Calculated properties

When NiCu$_{26}$Ge$_{3}$ (Pm, monoclinic) is calculated with GGA-PBEsol, the cell volume per atom is 11.7 A^3/atom.
We ran r²SCAN+rVV10 on BiAuSe$_{2}$ (P2/m, monoclinic) and found that its formation enthalpy is -0.16 eV/atom.
We ran r²SCAN+rVV10 on CrC$_{16}$S$_{7}$F$_{48}$ (Cm, monoclinic) and found that its cell volume per atom is 13.1 A^3/atom.
We ran r²SCAN on a (1 0 1)-oriented PtAg$_{3}$ surface (I4/mmm, tetragonal) and found that its E$_{vac}$ − E$_{F}$ is 4.29 eV.
When ordered Mg$_{0.5}$Cd$_{0.5}$BeTe$_{2}$ (I$\bar{4}$2m, tetragonal) is calculated with r²SCAN, the total magnetic moment per atom is 0.00 Bohr magnetons per atom.
We ran G0W0@r²SCAN on RbBa$_{2}$PCl$_{2}$ (P$\bar{3}$m1, trigonal) and found that its bandgap calculated with G0W0 is 2.71 eV.
We ran r²SCAN on Ni$_{2}$Te (R3m, rhombohedral) and found that its cell volume per atom is 16.9 A^3/atom.
We ran r²SCAN+U on MnMo$_{2}$O$_{4}$ (Fd$\bar{3}$m, cubic) and found that its rigidity modulus is 38 GPa and its Young modulus is 105 GPa.